Within RPBE on rescaled rev-vdW-DF2 geometries, substitutional N at the Mo site 4.6 Å below the Mo/Si-terminated (110) surface of tetragonal MoSi$_{2}$ (N displaced from the lattice site after relaxation) (remark: the same calculation in rev-vdW-DF2 missed its lab check on pure metals) is found to have a substitutional impurity formation energy (μ_N set by gaseous NH$_{3}$ minus 3/2 H$_{2}$, μ_Mo by bulk solid Mo) of 5.41 eV.